First-principles data

orthorhombic ordered Ta0.5Nb0.5N [Imm2], neutral N interstitial, 32 atoms/cell by r2SCAN+rVV10 => density of states within about 0.4 eV of the Fermi level 0.116 states/eV per atom
monoclinic AuAg9InSn [Pm] by DFT-LDA => density of states within about 0.4 eV of the Fermi level 0.286 states/eV per atom
WVS3Se [P3m1] by PBE+D3(BJ) => density of states within about 0.4 eV of the Fermi level 0.338 states/eV per atom, spin polarisation near the Fermi level -24.35 %, largest spin moment on one atom 0.604 μB
rhombohedral PtAuZn2Ge2 [R3m], Ga dopant on a Ge site (next to 1 Au, 3 Pt and 6 Zn), substitution level 1/8 by DFT (PBE) => density of states within about 0.4 eV of the Fermi level 0.379 states/eV per atom
tetragonal InLiO [P4/mmm] by DFT (PBEsol) => density of states within about 0.4 eV of the Fermi level 0.164 states/eV per atom
orthorhombic hafnium nitride [Immm] by r2SCAN meta-GGA => density of states within about 0.4 eV of the Fermi level 0.286 states/eV per atom
LaIr3B2 [P6/mmm] by r2SCAN+rVV10 => density of states within about 0.4 eV of the Fermi level 0.349 states/eV per atom
tetragonal TaNb2W4Al [P4/mmm], neutral Ta-on-W antisite defect, 32 atoms/cell by DFT (PBE) => density of states within about 0.4 eV of the Fermi level 0.867 states/eV per atom